Computed values

Within DFT-r2SCAN, Cs2SnBrClI4 in I4mm, No. 107 (under biaxial strain of -1.5% in the (001) plane) is found to have a strain normal to the (001) plane of 1.422 %.

Within DFT-PBEsol, Li2AgAl in Fm-3m, No. 225 (remark: without LO-TO splitting) is found to have a top optical phonon of 409 cm-1.

TiVO4 in Cmmm was studied in BLYP, where its net moment equals 0.17 μB/atom.

Within PET-OMAD-S (machine-learned potential), InGaZnO4 in R3m, No. 160 (under biaxial strain of -1.5% in the (0001) plane) is found to have an energy relative to the unstrained cell of 4.632 meV/atom and a mean in-plane stress, positive in tension of -4.306 GPa.